Calculated properties

## Tl5Cd2Te5 [C2/m]
r²SCAN+rVV10 results
current spin polarization P (majority minus minority): 0.00 %
rms group velocity of electrons at the Fermi energy: 5.31 10⁵ m/s
ħω_p (minimum over directions): 2.04 eV
resistivity × mean free path (ρλ): 56.9 10⁻¹⁶ Ω m²
product of bulk resistivity and mean free path along the most favourable axis: 47.1 10⁻¹⁶ Ω m²
ρλ along the worst axis: 65.4 10⁻¹⁶ Ω m²

## In3Se2S2 [R-3m]
DFT-r2SCAN results
current spin polarization P (majority minus minority): 0.00 %
ħω_p (minimum over directions): 0.98 eV
maximum directional plasma frequency ωp,max: 4.01 eV
resistivity × mean free path (ρλ): 38.1 10⁻¹⁶ Ω m²
product of bulk resistivity and mean free path along the most favourable axis: 26.3 10⁻¹⁶ Ω m²
ρλ along the worst axis: 362.9 10⁻¹⁶ Ω m²

## Ni4SnGe3 (nickel tin germanide) [Imm2]
DFT-r2SCAN results
current spin polarization P (majority minus minority): 0.00 %
ħω_p (minimum over directions): 4.33 eV
maximum directional plasma frequency ωp,max: 7.03 eV
resistivity × mean free path (ρλ): 10.7 10⁻¹⁶ Ω m²
product of bulk resistivity and mean free path along the most favourable axis: 6.9 10⁻¹⁶ Ω m²
ρλ along the worst axis: 16.9 10⁻¹⁶ Ω m²

## Y-Zn-Ga compound Y4ZnGa3 [Imm2]
DFT-r2SCAN results
current spin polarization P (majority minus minority): 7 %
ħω_p (minimum over directions): 1.46 eV
maximum directional plasma frequency ωp,max: 3.87 eV
resistivity × mean free path (ρλ): 23.8 10⁻¹⁶ Ω m²
product of bulk resistivity and mean free path along the most favourable axis: 12.7 10⁻¹⁶ Ω m²
ρλ along the worst axis: 69.2 10⁻¹⁶ Ω m²